{"formula": "BiIn₂SbS₂", "sg": "Cm", "xc": "rVV10", "remark": "doubtful", "hole mass (harmonic mean over directions) [m_e]": 0.405}
{"formula": "Ba₂Se₂S", "sg": "Cmc2₁", "xc": "DFT-r2SCAN", "remark": "doubtful", "hole mass (harmonic mean over directions) [m_e]": 0.684}
{"formula": "AuScO₂", "sg": "R-3m", "xc": "OFR2", "hole mass (harmonic mean over directions) [m_e]": 0.386}
{"formula": "GaAl₃GeAs₂Se", "sg": "Cm", "xc": "DFT-PBEsol", "remark": "doubtful", "hole mass (harmonic mean over directions) [m_e]": 0.257}
{"formula": "MoCaSe₄", "sg": "I4₁/a", "xc": "TASK", "hole mass (harmonic mean over directions) [m_e]": 0.941}
{"formula": "In3Ga2P3As2", "sg": "R3m", "xc": "DFT-r2SCAN", "hole mass (harmonic mean over directions) [m_e]": 0.140, "shear modulus (Hill average) [GPa]": 36.71, "Young's modulus (Hill average) [GPa]": 93.38, "elastic constant C11 [GPa]": 121.0, "elastic constant C12 [GPa]": 41.46}
{"formula": "Ti₂CaSrN₄", "sg": "P4mm", "xc": "DFT-r2SCAN", "hole mass (harmonic mean over directions) [m_e]": 0.447}
{"formula": "PbSnAu₂Ag₂O₄", "sg": "C2", "xc": "LAK", "remark": "doubtful", "hole mass (harmonic mean over directions) [m_e]": 0.534}
{"formula": "In₂Zn₂MgSe₆", "sg": "P1", "xc": "DFT-r2SCAN", "hole mass (harmonic mean over directions) [m_e]": 0.447, "shear modulus (Hill average) [GPa]": 19.53, "Young's modulus (Hill average) [GPa]": 50.26, "highest zone-centre vibration of the computed cell [cm⁻¹]": 312.6, "energy of mixing from Zn3In2Se6 and Mg3In2Se6 in the R3 structure [meV/atom]": 1.554, "Poisson's ratio (Hill average)": 0.287}
{"formula": "InYSe₂", "sg": "R3m", "xc": "DFT (LDA)", "hole mass (harmonic mean over directions) [m_e]": 0.229}
{"formula": "SnZn₂SiP₄", "sg": "I-4", "xc": "DFT (LDA)", "hole mass (harmonic mean over directions) [m_e]": 0.228}
{"formula": "Cu2HgSiSTe3", "sg": "Cm", "xc": "DFT-HSE06", "hole mass (harmonic mean over directions) [m_e]": 0.250}
{"formula": "SrBaPCl", "sg": "R3m", "xc": "DFT-HSE06", "remark": "doubtful", "hole mass (harmonic mean over directions) [m_e]": 1.013}
{"formula": "BiGaCo₂Nb₂", "sg": "I-42d", "xc": "DFT-PBEsol", "hole mass (harmonic mean over directions) [m_e]": 0.684, "shear modulus (Hill average) [GPa]": 81.12, "Young's modulus (Hill average) [GPa]": 209.4, "elastic constant C11 [GPa]": 297.8, "elastic constant C12 [GPa]": 103.7, "elastic constant C13 [GPa]": 101.1}
{"formula": "H₂Pb₂SOI₂", "sg": "Cm", "xc": "rVV10", "remark": "doubtful", "hole mass (harmonic mean over directions) [m_e]": 1.134}
{"formula": "BiCs₂YSeS₃", "sg": "Pm", "xc": "DFT-r2SCAN", "hole mass (harmonic mean over directions) [m_e]": 0.513}
{"formula": "Fr2AsCl5", "sg": "I4mm", "xc": "r2SCAN+SOC", "hole mass (harmonic mean over directions) [m_e]": 2.892}
{"formula": "ZnPb₄S₅", "sg": "I-4m2", "xc": "PBEsol+U", "hole mass (harmonic mean over directions) [m_e]": 0.646}
{"formula": "Ba₅TeSe₄", "sg": "Immm", "xc": "SCAN+rVV10", "hole mass (harmonic mean over directions) [m_e]": 0.553}
{"formula": "ZrZn₂O₄", "sg": "Fd-3m", "xc": "DFT-PBEsol", "remark": "doubtful", "hole mass (harmonic mean over directions) [m_e]": 1.257}
{"formula": "Ga₂Ag₂SeSTe₂", "sg": "P1", "xc": "DFT (LDA)", "remark": "doubtful: the gap is so narrow that the bands may be inverted", "hole mass (harmonic mean over directions) [m_e]": 0.090}
{"formula": "SnGeBi2Te5", "sg": "R3m", "xc": "DFT (LDA)", "remark": "doubtful: the gap is so narrow that the bands may be inverted", "hole mass (harmonic mean over directions) [m_e]": 0.362}
{"formula": "Zn2Cd2SSeTe2", "sg": "Fmm2", "xc": "DFT-r2SCAN", "hole mass (harmonic mean over directions) [m_e]": 0.249, "highest zone-centre vibration of the computed cell [cm⁻¹]": 262.4, "energy of mixing from Cd4SSeTe2 and Zn4SSeTe2 in the I-42m structure [meV/atom]": 13.27}
{"formula": "AlLaBr₆", "sg": "Fm-3m", "xc": "PBEsol+SOC", "hole mass (harmonic mean over directions) [m_e]": 1.325, "shear modulus (Hill average) [GPa]": 13.60, "Young's modulus (Hill average) [GPa]": 35.90, "elastic constant C11 [GPa]": 80.02, "elastic constant C12 [GPa]": 9.88}
{"formula": "RuRbKO₂Cl₄", "sg": "I-4m2", "xc": "vdW-DF-cx", "hole mass (harmonic mean over directions) [m_e]": 2.791}
{"formula": "CdMgSeS", "sg": "I4₁md", "xc": "vdW-DF2", "remark": "doubtful: the gap is so narrow that the bands may be inverted", "hole mass (harmonic mean over directions) [m_e]": 0.548}
{"formula": "IrCoCu₂S₄", "sg": "Pm", "xc": "DFT-PBEsol", "remark": "doubtful", "hole mass (harmonic mean over directions) [m_e]": 1.083}
{"formula": "Sr₃CaS₄", "sg": "P4/mmm", "xc": "DFT-PBEsol", "hole mass (harmonic mean over directions) [m_e]": 0.503, "shear modulus (Hill average) [GPa]": 35.68, "Young's modulus (Hill average) [GPa]": 88.00, "elastic constant C11 [GPa]": 99.67, "elastic constant C12 [GPa]": 45.43}
{"formula": "Be₂Li₃NaTeS₃", "sg": "Cm", "xc": "HISS", "hole mass (harmonic mean over directions) [m_e]": 0.743, "highest zone-centre vibration of the computed cell [cm⁻¹]": 626.8}
{"formula": "Ge₃SnO₆", "sg": "R-3", "xc": "DFT-PBEsol", "hole mass (harmonic mean over directions) [m_e]": 1.705, "shear modulus (Hill average) [GPa]": 73.33, "Young's modulus (Hill average) [GPa]": 180.0, "elastic constant C11 [GPa]": 251.3, "elastic constant C12 [GPa]": 99.39}
{"formula": "HfLi₂CaSrSe₅", "sg": "Cm", "xc": "DFT-r2SCAN", "hole mass (harmonic mean over directions) [m_e]": 0.475, "highest zone-centre vibration of the computed cell [cm⁻¹]": 417.9, "energy of mixing from Sr2Li2HfSe5 and Ca2Li2HfSe5 in the C2/m structure [meV/atom]": -0.010}
{"formula": "GaBrI₂", "sg": "P-1", "xc": "r2SCAN+D3(BJ)", "hole mass (harmonic mean over directions) [m_e]": 1.606}